{"compound": "Fe7 O17 Pb4 V2", "space_group": "P1", "method": "PBE+U", "theoretical E_CBM − E_VBM over the mesh k-points only (may exceed the true Eg, taken as 0 if below 0.1 eV) [eV]": 1.69}
{"compound": "Cr1 Mg3 Mn3 O8", "space_group": "C2/m", "method": "r2SCAN", "theoretical E_CBM − E_VBM over the mesh k-points only (may exceed the true Eg, taken as 0 if below 0.1 eV) [eV]": 0.00}
{"compound": "Cs2VW3O12", "space_group": "Cm", "method": "PBE+U", "theoretical E_CBM − E_VBM over the mesh k-points only (may exceed the true Eg, taken as 0 if below 0.1 eV) [eV]": 1.55}
{"compound": "F12 Fe3 Hg1 Rb4", "space_group": "R-3m", "method": "PBE+U", "theoretical E_CBM − E_VBM over the mesh k-points only (may exceed the true Eg, taken as 0 if below 0.1 eV) [eV]": 0.89}
{"compound": "Mo2Mn4Fe11C5", "space_group": "C2/m", "method": "PBE", "theoretical E_CBM − E_VBM over the mesh k-points only (may exceed the true Eg, taken as 0 if below 0.1 eV) [eV]": 0.00}
{"compound": "V3Co2Si", "space_group": "Fd-3m", "method": "PBE", "theoretical E_CBM − E_VBM over the mesh k-points only (may exceed the true Eg, taken as 0 if below 0.1 eV) [eV]": 0.00}
{"compound": "As1 Li1 O4 V1", "space_group": "Cmcm", "method": "r2SCAN", "theoretical E_CBM − E_VBM over the mesh k-points only (may exceed the true Eg, taken as 0 if below 0.1 eV) [eV]": 0.71}
{"compound": "Dy1 Eu1 Ni2 Pb1", "space_group": "P4_2/mnm", "method": "PBE+U", "remark": "4f levels left out", "theoretical E_CBM − E_VBM over the mesh k-points only (may exceed the true Eg, taken as 0 if below 0.1 eV) [eV]": 0.00}
{"compound": "Al7 Bi4 O18 V1", "space_group": "P2", "method": "PBE+U", "theoretical E_CBM − E_VBM over the mesh k-points only (may exceed the true Eg, taken as 0 if below 0.1 eV) [eV]": 1.69}
{"compound": "Li2CdMnF7", "space_group": "Imma", "method": "r2SCAN", "theoretical E_CBM − E_VBM over the mesh k-points only (may exceed the true Eg, taken as 0 if below 0.1 eV) [eV]": 0.45}
{"compound": "Cs2Mn6O13", "space_group": "C2/m", "method": "PBE+U", "theoretical E_CBM − E_VBM over the mesh k-points only (may exceed the true Eg, taken as 0 if below 0.1 eV) [eV]": 0.00}
{"compound": "Ba1 Ge1 Ni1 O4", "space_group": "P2_12_12_1", "method": "PBE+U", "theoretical E_CBM − E_VBM over the mesh k-points only (may exceed the true Eg, taken as 0 if below 0.1 eV) [eV]": 3.09}
{"compound": "Co1 Hg4 O5", "space_group": "C2/m", "method": "r2SCAN", "theoretical E_CBM − E_VBM over the mesh k-points only (may exceed the true Eg, taken as 0 if below 0.1 eV) [eV]": 0.00}
{"compound": "Mg2CrPO6", "space_group": "Cmcm", "method": "r2SCAN", "theoretical E_CBM − E_VBM over the mesh k-points only (may exceed the true Eg, taken as 0 if below 0.1 eV) [eV]": 0.26}
{"compound": "Ho6 Ni2 Sn1", "space_group": "Immm", "method": "PBE", "remark": "4f levels left out", "theoretical E_CBM − E_VBM over the mesh k-points only (may exceed the true Eg, taken as 0 if below 0.1 eV) [eV]": 0.00}
{"compound": "Ca2 Mn1 Ni1 O5", "space_group": "Ima2", "method": "PBE+U", "theoretical E_CBM − E_VBM over the mesh k-points only (may exceed the true Eg, taken as 0 if below 0.1 eV) [eV]": 0.00}
{"compound": "Li8 Mn1 O6", "space_group": "R-3", "method": "r2SCAN", "theoretical E_CBM − E_VBM over the mesh k-points only (may exceed the true Eg, taken as 0 if below 0.1 eV) [eV]": 2.52}
{"compound": "Mo1 Ni2 O6", "space_group": "P4_2/mnm", "method": "PBE+U", "theoretical E_CBM − E_VBM over the mesh k-points only (may exceed the true Eg, taken as 0 if below 0.1 eV) [eV]": 0.00}
{"compound": "Fe4Ta2O9", "space_group": "P1", "method": "PBE+U", "theoretical E_CBM − E_VBM over the mesh k-points only (may exceed the true Eg, taken as 0 if below 0.1 eV) [eV]": 2.95}
{"compound": "Rb2Mn3ZrF12", "space_group": "R-3m", "method": "r2SCAN", "theoretical E_CBM − E_VBM over the mesh k-points only (may exceed the true Eg, taken as 0 if below 0.1 eV) [eV]": 2.40}
{"compound": "F2 Ni2 O5 Sr3", "space_group": "I4/mmm", "method": "PBE+U", "theoretical E_CBM − E_VBM over the mesh k-points only (may exceed the true Eg, taken as 0 if below 0.1 eV) [eV]": 0.00}
{"compound": "Co1 Cs2 F6 Tl1", "space_group": "C2/m", "method": "r2SCAN", "theoretical E_CBM − E_VBM over the mesh k-points only (may exceed the true Eg, taken as 0 if below 0.1 eV) [eV]": 0.72}
{"compound": "Ca2 Mn4 O8 Tm1", "space_group": "Amm2", "method": "PBE+U", "remark": "4f levels left out", "theoretical E_CBM − E_VBM over the mesh k-points only (may exceed the true Eg, taken as 0 if below 0.1 eV) [eV]": 0.00}
{"compound": "Al2 Gd1 Hf2", "space_group": "P4_2/mnm", "method": "PBE+U", "theoretical E_CBM − E_VBM over the mesh k-points only (may exceed the true Eg, taken as 0 if below 0.1 eV) [eV]": 0.00}